At the r²SCAN level, Cs$_5$Mo$_4$AsO$_{16}$ [No. 2] shows a shear modulus of 8 GPa and an elastic modulus of 22 GPa.
At the r2SCAN+rVV10 level, the lithium cadmium tin sulfide Li$_2$CdSnS$_4$ [No. 5] shows a shear modulus of 13 GPa and an elastic modulus of 33 GPa.
At the r²SCAN level, CsRb$_2$Cu$_3$(AsO$_4$)$_2$ [No. 166] shows a shear modulus of 14 GPa and an elastic modulus of 35 GPa.
According to r²SCAN, KTiON [No. 129] has a shear modulus of 35 GPa and an elastic modulus of 92 GPa.
According to r²SCAN, Ag5Au4Al [P4/m] has a shear modulus of 20 GPa and an elastic modulus of 56 GPa.
According to r²SCAN, B2 Cu1 O4 [Pccn, No. 56] has a shear modulus of 52 GPa and an elastic modulus of 139 GPa.
According to r²SCAN, Mo$_7$TcGe$_8$Si$_8$ [No. 107] has a shear modulus of 161 GPa and an elastic modulus of 378 GPa.
At the r2SCAN+rVV10 level, AcBr3 [P63/m] shows a shear modulus of 15 GPa and an elastic modulus of 39 GPa.
According to r2SCAN+rVV10, GeTe$_3$ [No. 164] has a shear modulus of 5 GPa and an elastic modulus of 16 GPa.
At the r²SCAN level, perovskite HoGaO$_3$ shows a shear modulus of 96 GPa and an elastic modulus of 250 GPa.
According to r²SCAN, MgPdTeO$_6$ [No. 102] has a shear modulus of 90 GPa and an elastic modulus of 232 GPa.
At the r2SCAN+rVV10 level, BiB2Se4 [P4/nnc] shows a shear modulus of 28 GPa and an elastic modulus of 67 GPa.
According to r²SCAN, the Eu-Co compound EuCo$_5$ [No. 191] has a shear modulus of 47 GPa and an elastic modulus of 126 GPa.
At the r2SCAN+D4 level, the lutetium hafnium sulfide Lu$_2$HfS$_5$ [No. 12] shows a shear modulus of 30 GPa and an elastic modulus of 75 GPa.
At the r2SCAN+rVV10 level, Ca6Ag2SnTe3 [C2/m] shows a shear modulus of 18 GPa and an elastic modulus of 45 GPa.
At the r²SCAN level, the cerium thorium oxide Ce$_3$ThO$_8$ [No. 221] shows a shear modulus of 80 GPa and an elastic modulus of 211 GPa.
At the r²SCAN level, BeGa2O4 [Cc] shows a shear modulus of 64 GPa and an elastic modulus of 167 GPa.
At the r²SCAN level, the Ag-Bi compound Ag$_{37}$Bi$_2$ [No. 147] shows a shear modulus of 22 GPa and an elastic modulus of 61 GPa.
At the r²SCAN level, Ge$_2$Si [No. 111] shows a shear modulus of 61 GPa and an elastic modulus of 146 GPa.
According to GGA-PBEsol, Ti11Mo5N15 [P4mm] has a shear modulus of 182 GPa and an elastic modulus of 457 GPa.
At the r²SCAN level, Nb$_2$SiTe$_4$ [No. 14] shows a shear modulus of 19 GPa and an elastic modulus of 46 GPa.
According to r²SCAN, WSi$_2$N$_4$ [No. 194] has a shear modulus of 82 GPa and an elastic modulus of 197 GPa.
According to r²SCAN, CoNi2H [P-3m1] has a shear modulus of 81 GPa and an elastic modulus of 215 GPa.
At the r2SCAN+U level, Rb2NiTeO6 [P-3m1] shows a shear modulus of 20 GPa and an elastic modulus of 51 GPa.